compound & space group & method & remark & result \\
\hline
RbSnSe2F & P21/m & LAK & - & theoretical E$_g$^dir 1.709 eV \\
ZrAuZn2 & Fm-3m & MACE-MPA-0 (machine-learned potential) & without LO-TO splitting & highest phonon wavenumber at q = 0 (without LO–TO splitting) 187 cm^-1 \\